compound; case; theory; remark; result
AcBbA BcCaB-stacked α-In2Se3 bilayer with the fourfold-coordinated sides facing inward; at 1 GPa vertical pressure, sites listed from the bottom up, capitals for anions; DFT (LDA); "not checked against measurements; a layer's own planes slip at some shifts, so it may keep its form only by symmetry"; "van der Waals gap (distance between facing atomic planes) 2.735 Å; change in electrostatic potential from the bottom vacuum to the top vacuum -18.0 mV; rigid-layer shear (C) mode frequency 16.3 cm^-1; interlayer breathing frequency ωLB in the rigid-layer model 28.4 cm^-1; V_top − V_bottom (mean electrostatic potential at each layer's atoms) -19.6 mV"
parallel bilayer of HfS2 on H-MoTe2 in AbA BcA stacking; stacking listed bottom to top, anions in uppercase, layers strained to a common in-plane lattice constant; rev-vdW-DF2; "not checked against measurements; rough, as the gap is nearly or fully closed; sensitive to the choice of valence shells"; van der Waals gap (distance between facing atomic planes) 3.160 Å
bilayer of MoSSe (S-Mo-Se from the bottom) in AbA CbC stacking; sites labeled bottom to top, uppercase for anions and lowercase for cations; r2SCAN+rVV10; -; "van der Waals gap (distance between facing atomic planes) 3.254 Å; rigid-layer shear (C) mode frequency 14.0 cm^-1; interlayer breathing frequency ωLB in the rigid-layer model 29.6 cm^-1"
a parallel bilayer of MoSe2 on WSe2 in AbA BcB stacking; sites lettered from the bottom, anions in capitals, strained to a common lattice; r2SCAN+rVV10; not checked against measurements; "van der Waals gap (distance between facing atomic planes) 3.266 Å; change in electrostatic potential from the bottom vacuum to the top vacuum -82.8 mV; rigid-layer shear (C) mode frequency 15.3 cm^-1; interlayer breathing frequency ωLB in the rigid-layer model 26.7 cm^-1; Δne transferred from the lower to the upper layer 2.48 ×10¹² cm⁻²"
bilayer of WSSe (S-W-Se from the bottom) on MoSSe (S-Mo-Se from the bottom) in AbA BcB stacking; stacking listed bottom to top, anions in uppercase, layers strained to a common in-plane lattice constant; rev-vdW-DF2; "not checked against measurements; sensitive to the choice of valence shells"; van der Waals gap (distance between facing atomic planes) 3.086 Å
a parallel bilayer of MoSe2 in AbA BcB stacking; under a vertical pressure of 1 GPa, sites lettered from the bottom, anions in capitals; DFT (LDA); not checked against measurements; "van der Waals gap (distance between facing atomic planes) 2.929 Å; change in electrostatic potential from the bottom vacuum to the top vacuum -84.4 mV; rigid-layer shear (C) mode frequency 23.4 cm^-1; interlayer breathing frequency ωLB in the rigid-layer model 36.5 cm^-1; K-point splitting of the top two valence bands 96 meV; V_top − V_bottom (mean electrostatic potential at each layer's atoms) -79.4 mV"
rhombohedral-stacked MoS2 bilayer in the AbA BcB configuration; at 2 GPa vertical pressure, sites listed from the bottom up, capitals for anions; optB86b-vdW; "not checked against measurements; sensitive to the choice of valence shells"; van der Waals gap (distance between facing atomic planes) 2.835 Å
monolayer H-WSTe (Te-W-S from bottom to top) on monolayer MoSe2 with AbA BaB stacking; stacking listed bottom to top, anions in uppercase, layers strained to a common in-plane lattice constant; optB86b-vdW; "not checked against measurements; sensitive to the choice of valence shells"; van der Waals gap (distance between facing atomic planes) 3.306 Å
AbA-BcB-stacked bilayer of Janus MoSSe (Se-Mo-S, bottom to top) on WSe2; stacking listed bottom to top, anions in uppercase, layers strained to a common in-plane lattice constant; DFT (LDA); not checked against measurements; "van der Waals gap (distance between facing atomic planes) 3.087 Å; change in electrostatic potential from the bottom vacuum to the top vacuum -814.2 mV; rigid-layer shear (C) mode frequency 19.0 cm^-1; interlayer breathing frequency ωLB in the rigid-layer model 29.1 cm^-1"
AbA-BcB-stacked bilayer of Janus MoSSe (S-Mo-Se, bottom to top) on MoSe2; stacking listed bottom to top, anions in uppercase, layers strained to a common in-plane lattice constant; r2SCAN+rVV10; not checked against measurements; "van der Waals gap (distance between facing atomic planes) 3.142 Å; change in electrostatic potential from the bottom vacuum to the top vacuum 579.6 mV; rigid-layer shear (C) mode frequency 18.6 cm^-1; interlayer breathing frequency ωLB in the rigid-layer model 30.6 cm^-1; Δne transferred from the lower to the upper layer 4.88 ×10¹² cm⁻²"
rhombohedral-stacked WS2 bilayer in the AbA BcB configuration; biaxial strain ε = +2%, site order: bottom to top, uppercase = anion; DFT (LDA); not checked against measurements; "van der Waals gap (distance between facing atomic planes) 2.903 Å; change in electrostatic potential from the bottom vacuum to the top vacuum -89.8 mV; rigid-layer shear (C) mode frequency 20.1 cm^-1; interlayer breathing frequency ωLB in the rigid-layer model 30.4 cm^-1; K-point splitting of the top two valence bands 102 meV; V_top − V_bottom (mean electrostatic potential at each layer's atoms) -88.8 mV"
a parallel bilayer of H-MoTe2 in AbA BcB stacking; under a vertical pressure of 1 GPa, sites lettered from the bottom, anions in capitals; DFT (LDA); not checked against measurements; "van der Waals gap (distance between facing atomic planes) 3.200 Å; change in electrostatic potential from the bottom vacuum to the top vacuum -84.8 mV; rigid-layer shear (C) mode frequency 21.4 cm^-1; interlayer breathing frequency ωLB in the rigid-layer model 30.9 cm^-1; K-point splitting of the top two valence bands 105 meV; V_top − V_bottom (mean electrostatic potential at each layer's atoms) -78.7 mV"
rhombohedral-stacked bilayer BN (Ab Bc from bottom to top); at 4 GPa vertical pressure, sites listed from the bottom up, capitals for anions; DFT (LDA); not checked against measurements; "van der Waals gap (distance between facing atomic planes) 2.969 Å; change in electrostatic potential from the bottom vacuum to the top vacuum 276.3 mV; rigid-layer shear (C) mode frequency 54.6 cm^-1; interlayer breathing frequency ωLB in the rigid-layer model 134.3 cm^-1; V_top − V_bottom (mean electrostatic potential at each layer's atoms) 268.2 mV"
two-layer SnSe2 with antiparallel alignment and atomic planes ordered AbC AcB from bottom to top; biaxial strain ε = +4%, site order: bottom to top, uppercase = anion; r2SCAN+rVV10; not checked against measurements; "van der Waals gap (distance between facing atomic planes) 2.957 Å; change in electrostatic potential from the bottom vacuum to the top vacuum 30.7 mV; rigid-layer shear (C) mode frequency 18.7 cm^-1; interlayer breathing frequency ωLB in the rigid-layer model 26.8 cm^-1; V_top − V_bottom (mean electrostatic potential at each layer's atoms) 32.1 mV; Δne transferred from the lower to the upper layer -0.99 ×10¹² cm⁻²"
SnS2 on H-MoTe2 (antiparallel heterobilayer, AbA BaC stacking); stacking listed bottom to top, anions in uppercase, layers strained to a common in-plane lattice constant; DFT (LDA); not checked against measurements; "van der Waals gap (distance between facing atomic planes) 2.974 Å; change in electrostatic potential from the bottom vacuum to the top vacuum -223.4 mV; rigid-layer shear (C) mode frequency 23.0 cm^-1; interlayer breathing frequency ωLB in the rigid-layer model 33.6 cm^-1"
parallel bilayer of GaSe-type AlS on H-MoTe2 in AbA BccB stacking; stacking listed bottom to top, anions in uppercase, layers strained to a common in-plane lattice constant; r2SCAN+rVV10; not checked against measurements; "van der Waals gap (distance between facing atomic planes) 3.440 Å; change in electrostatic potential from the bottom vacuum to the top vacuum 78.1 mV; rigid-layer shear (C) mode frequency 17.7 cm^-1; interlayer breathing frequency ωLB in the rigid-layer model 31.9 cm^-1; Δne transferred from the lower to the upper layer -1.38 ×10¹² cm⁻²"